According to DFT-PBEsol, the (010) facet of aluminium niobate (#60) (film thickness 11.3 Å) has a surface energy of 1.15 J/m².

According to DFT-PBEsol, the (010) facet of Cd2HgSTe2 (#44) (film thickness 6.7 Å) has a surface energy of 0.29 J/m².

According to DFT-PBE, the (100) facet of WMoGe2Si2 (#65) (film thickness 4.7 Å) has a surface energy of 1.75 J/m².

At the DFT-PBE level, the (11-20) facet of Ga2AlB2P5 (#160) (film thickness 5.4 Å) (remark: doubtful: the cells may differ in a second way, such as a distortion that only some of them made, so their differences needn't come from the stated change) shows a surface energy of 0.66 J/m².

At the DFT-PBE level, the (11-20) surface of Pb2SeTe (R-3m) (6.8 Å film) shows a surface energy of 0.45 J/m².

According to r2SCAN+SOC, the (010) surface of VW2N3 (Amm2) (5.7 Å film) (remark: doubtful: it includes the strain energy of another functional's geometry) has a surface energy of 2.33 J/m².

In experiments on the (110) surface of ZnTe (F-43m), the surface energy is 0.56 J/m² ((110) face, fracture energy, fracture experiments). At the DFT-PBEsol level, the (110) surface of ZnTe (F-43m) (8.7 Å film) (remark: doubtful: it includes the strain energy of another functional's geometry) shows a surface energy of 0.33 J/m².

At the MACE-MPA-0 (machine-learned potential) level, the (010) facet of TiIrO4 (#65) (film thickness 12.9 Å) shows a surface energy of 0.57 J/m².

At the MACE-MPA-0 (machine-learned potential) level, the (110) facet of MgAg (#221) (film thickness 11.4 Å) shows a surface energy of 0.78 J/m².

According to DFT-PBEsol, the (010) facet of HfTiC (#65) (film thickness 3.8 Å) has a surface energy of 2.73 J/m².

At the PBE+D3(BJ) level, the (11-20) facet of CdZnS2 (#160) (film thickness 5.9 Å) (remark: doubtful: it includes the strain energy of another functional's geometry) shows a surface energy of 0.60 J/m².

At the DFT-PBE level, the (111) facet of Co3Mn (#221) (film thickness 5.9 Å) (remark: doubtful: it includes the strain energy of another functional's geometry) shows a surface energy of 2.46 J/m².

According to DFT-PBE, the (110) facet of niobium tetratelluride (#124) (film thickness 14.0 Å) has a surface energy of 0.18 J/m².

At the DFT-PBEsol level, the (11-20) facet of AsP (#160) (film thickness 16.3 Å) shows a surface energy of 0.74 J/m².

At the DFT-PBEsol level, the (10-10) facet of wurtzite aluminium phosphide (film thickness 10.0 Å) shows a surface energy of 0.87 J/m².

According to PW91, the (110) surface of NbN (I41md) (4.1 Å film) (remark: doubtful: it includes the strain energy of another functional's geometry) has a surface energy of 2.59 J/m².

At the DFT-PBEsol level, the (110) surface of BaSrO2 (P4/mmm) (8.0 Å film) shows a surface energy of 0.41 J/m².

According to DFT (LDA), the (100) facet of gallium niobate (#12) (film thickness 17.9 Å) (remark: doubtful: it includes the strain energy of another functional's geometry) has a surface energy of 1.48 J/m².

According to DFT (r2SCAN), the (11-20) facet of Ni2Al5 (#166) (film thickness 4.3 Å) (remark: doubtful: it includes the strain energy of another functional's geometry) has a surface energy of 1.52 J/m².

At the PET-MAD-S 1.6 (machine-learned potential) level, the (100) facet of MoRuN2 (#58) (film thickness 4.9 Å) shows a surface energy of 0.92 J/m².

According to MACE-MPA-0 (machine-learned potential), the (11-20) surface of LaYSb2 (R-3m) (6.8 Å film) has a surface energy of 0.99 J/m².

According to DFT-PBEsol, the (100) facet of tetragonal strontium hafnate (film thickness 8.6 Å) has a surface energy of 1.33 J/m².

Experiment gives TiO2 (rutile, P42/mnm) a mean surface energy of 2.2 J/m² (anhydrous surface). At the Buckingham (force field) level, the (001) surface of TiO2 (Pnma) (18.0 Å film) shows a surface energy of 0.74 J/m².

According to rSCAN, the (100) facet of BaNiS2 (#129) (film thickness 4.3 Å) (remark: doubtful: it includes the strain energy of another functional's geometry) has a surface energy of 0.63 J/m².